Simulation summary

SnGeSSe3 [P3m1, No. 156] by BEEF-vdW -> ΔHf -0.2 eV per atom
BaSrCaFeS6 [P4_2/mmc, No. 131] by HSE06 (remark: doubtful: it includes the strain energy of another functional's geometry) -> ΔHf -1.1 eV per atom
Pd7In [I4/mmm, No. 139] by WC (remark: doubtful: it includes the strain energy of another functional's geometry) -> ΔHf -0.2 eV per atom
Hf5WCo4 [P4/mmm, No. 123] by MS-PBEl (remark: doubtful: it includes the strain energy of another functional's geometry) -> ΔHf -0.4 eV per atom
CrRu2ZnN [P4/mmm, No. 123] by RPA@PBEsol (remark: doubtful: it includes the strain energy of another functional's geometry) -> ΔHf 0.0 eV per atom
TiAlO3 [R3m, No. 160] by PBEsol -> ΔHf -2.6 eV per atom
VNi7 [Fm-3m, No. 225] by HSE06 (remark: doubtful) -> ΔHf -0.1 eV per atom
Hf3ZrP4 [P3m1, No. 156] by r2SCAN -> ΔHf -1.5 eV per atom
Sb4SSe3Te2 [R3m, No. 160] by r²SCAN+D3(BJ) -> ΔHf -0.2 eV per atom
SrNiS3 [P6_3/mmc, No. 194] by r2SCAN -> ΔHf -1.0 eV per atom
Sc5AuAg4 [P4/mmm, No. 123] by PET-OMat-S (machine-learned potential) -> ΔHf -0.4 eV per atom
GeS (germanium monosulfide) [Imm2, No. 44] by HSE06 (remark: doubtful: it includes the strain energy of another functional's geometry) -> ΔHf -0.2 eV per atom [observed: GeS (orthorhombic, Pnma): formation enthalpy -69 kJ/mol]
NbVRu3Sn2 [R3m, No. 160] by AM05 (remark: doubtful: it includes the strain energy of another functional's geometry) -> ΔHf -0.2 eV per atom
Zn2Pb5S5Se2 [Cm, No. 8] by r2SCAN -> ΔHf -0.7 eV per atom
Sr2SI2 [R-3m, No. 166] by BEEF-vdW -> ΔHf -2.1 eV per atom
LaYSi2O7 [C2/m, No. 12], ordering with C2 symmetry, 67% of pairs unlike by SCAN (remark: doubtful: it includes the strain energy of another functional's geometry) -> ΔHf -3.6 eV per atom
CaEu2Al6Ge6 [P-31m, No. 162] by PET-OMat-S (machine-learned potential) -> ΔHf -0.4 eV per atom
MgLuCu2 [Fm-3m, No. 225] by PBEsol -> ΔHf -0.2 eV per atom
Ta2Co3Cu [R-3m] by AM05 (remark: doubtful: it includes the strain energy of another functional's geometry) -> ΔHf -0.1 eV per atom
MoCo5 [Cmmm, No. 65] by SevenNet-0 (machine-learned potential) -> ΔHf -0.1 eV per atom
SiGeSb2Se6 [R-3], R-3 order with 100% unlike pairs by r²SCAN+D3(BJ) -> ΔHf -0.3 eV per atom
AuBiO2 [C2/m, No. 12] by PBEsol (remark: doubtful) -> ΔHf -0.8 eV per atom
Ga8As7Sb [I-42m, No. 121] by PBEsol -> ΔHf -0.3 eV per atom
SnSiAs2 [I-42d, No. 122] by r2SCAN -> ΔHf 0.1 eV per atom